- LaRu₂Zn₂C (P4/mmm, No. 123): GGA-PBEsol (remark: without LO-TO splitting) highest-frequency Γ mode without LO–TO splitting 494 cm^-1
- Ti₂NbSi₂ (P4/mbm, No. 127), +1.5% strain applied along the [110] axis: GGA-PBEsol (remark: without LO-TO splitting) highest-frequency Γ mode without LO–TO splitting 473 cm^-1
- Ti₄MoCo₃ (P4/mmm, No. 123): GGA-PBEsol (remark: without LO-TO splitting) highest-frequency Γ mode without LO–TO splitting 336 cm^-1
- ordered ZnS₀.₈Te₀.₂ (R3m, No. 160), under 1.5 GPa pressure: SevenNet-0+D3(BJ) (machine-learned potential) (remark: without LO-TO splitting) highest-frequency Γ mode without LO–TO splitting 307 cm^-1
- Cs₄RbCuO₂Te (P4/mmm, No. 123), lattice parameters set to Cs₄RbCuO₂Se values: r2SCAN meta-GGA (remark: without LO-TO splitting) highest-frequency Γ mode without LO–TO splitting 627 cm^-1
- Pd₂Ag₂Al (I4/mmm, No. 139), +4.5% [100]/[001] shear strain: EAM (force field) (remark: without LO-TO splitting) highest-frequency Γ mode without LO–TO splitting 287 cm^-1
- InGa₆As₅Sb₂ (Imm2, No. 44): GGA-PBEsol (remark: without LO-TO splitting) highest-frequency Γ mode without LO–TO splitting 259 cm^-1
- Pb₂MgN₆C₆O₆ (R3̄, No. 148), lattice parameters set to Ba₂MgN₆C₆O₆ values: r2SCAN meta-GGA (remark: without LO-TO splitting) highest-frequency Γ mode without LO–TO splitting 1527 cm^-1
- Ba2La2Ag2SeS5 (Cm): r2SCAN meta-GGA (remark: without LO-TO splitting) highest-frequency Γ mode without LO–TO splitting 291 cm^-1
- BaSrIrGa (R3m, No. 160): HSE06 hybrid DFT (remark: without LO-TO splitting) highest-frequency Γ mode without LO–TO splitting 200 cm^-1
- TiAs₂S₆ (R3, No. 146): PET-OMAD-S+D3(BJ) (machine-learned potential) (remark: without LO-TO splitting) highest-frequency Γ mode without LO–TO splitting 410 cm^-1
- TaV2N3 (P4/mmm), on the lattice of TaNb2N3: MACE-MPA-0 (machine-learned potential) (remark: without LO-TO splitting) highest-frequency Γ mode without LO–TO splitting 447 cm^-1
- SrPbSO₆ (P312, No. 149): HSE06 hybrid DFT (remark: without LO-TO splitting) highest-frequency Γ mode without LO–TO splitting 749 cm^-1
- CsH₂I (Pmmn, No. 59): rVV10 (remark: without LO-TO splitting) highest-frequency Γ mode without LO–TO splitting 4210 cm^-1
- ordered Mg₀.₂₅Cd₀.₇₅S (R3m, No. 160), under biaxial strain of -1.5% in the (101̄0) plane: HSE06 hybrid DFT (remark: without LO-TO splitting) highest-frequency Γ mode without LO–TO splitting 375 cm^-1
- CsScGeBr₆ (P312, No. 149), under 2 GPa pressure: r2SCAN meta-GGA (remark: without LO-TO splitting) highest-frequency Γ mode without LO–TO splitting 264 cm^-1
- TaWCo₆ (P4/mmm, No. 123): EAM (force field) (remark: without LO-TO splitting) highest-frequency Γ mode without LO–TO splitting 291 cm^-1
- CaIrCoSi2 (I-4m2): HSE06 hybrid DFT (remark: without LO-TO splitting) highest-frequency Γ mode without LO–TO splitting 428 cm^-1
- ordered Sn₀.₅Ge₀.₅Se₂ (C2/m, No. 12), (100) in-plane biaxial strain of +1.5%, no out-of-plane cell relaxation: optB88-vdW (remark: without LO-TO splitting) highest-frequency Γ mode without LO–TO splitting 235 cm^-1
- IrPdCuGa (F4̄3m, No. 216), under 5 GPa pressure: r2SCAN meta-GGA (remark: without LO-TO splitting) highest-frequency Γ mode without LO–TO splitting 223 cm^-1
- BaB₂SiO₆ (R3̄, No. 148): GGA-PBEsol (remark: without LO-TO splitting) highest-frequency Γ mode without LO–TO splitting 1243 cm^-1
- Ta₃Rh₅ (Cmmm, No. 65), under biaxial strain of +0.8% in the (001) plane: r2SCAN meta-GGA (remark: without LO-TO splitting) highest-frequency Γ mode without LO–TO splitting 209 cm^-1
- GaAlB₃N₅ (R3m, No. 160): GGA-PBEsol (remark: without LO-TO splitting) highest-frequency Γ mode without LO–TO splitting 1217 cm^-1
- CaMgAgY (F4̄3m, No. 216), +3.6% strain applied along the [110] axis: PET-OMat-S (machine-learned potential) (remark: without LO-TO splitting) highest-frequency Γ mode without LO–TO splitting 222 cm^-1